DFT results

Formula & Case & Theory & Remark & O 1s binding energy shift in the initial-state approximation, relative to the O mean in the pristine film [eV] & Defect-induced initial-state shift in the O 1s binding energy of the same atom [eV] \\
\hline
InGaZnO$_4$ in the amorphous state & O atom (bonded to 1 In, 1 Ga and 1 Zn; 4.00 Å from the defect) at an O vacancy holding two H (charge 0; as one H on metal and a hydroxyl; the missing O was bonded to 3 In; nearest metals In at 2.0 Å, In at 2.1 Å, In at 2.3 Å, Zn at 3.0 Å and Zn at 3.2 Å) & r2SCAN & not checked against measurements; a learned potential made the glass; it may ionize in a larger cell; includes a lasting rearrangement of the glass; with the core hole its sign may differ & -0.32 & 0.20 \\